{"compound": "wadsleyite (Mg2SiO4)", "system": "at 5 GPa", "method": "GGA-PBEsol", "median photon energy hν for optical transitions [eV]": 12.31}
{"compound": "tetragonal CsSnBr3", "method": "HSE06", "median photon energy hν for optical transitions [eV]": 5.217}